First-principles data

Calculations on the neutral Vac_Sr defect (site 2 of 2) in Sr₃Fe₂SnO₉ [P3̄] (45-atom host supercell, chemical potentials taken from the elemental phases) with vdW-DF-cx (remark: doubtful: it includes the strain energy of another functional's geometry) yield a defect formation enthalpy ΔH_f of 8.14 eV.
With HSE, we obtain for the neutral Vac_Al defect (site 1 of 6) in ordered Ba₀.₂₅Ca₀.₇₅Al₂ [Cm] (36-atom host supercell, chemical potentials taken from the elemental phases) (remark: doubtful: it includes the strain energy of another functional's geometry) a defect formation enthalpy ΔH_f of 0.92 eV.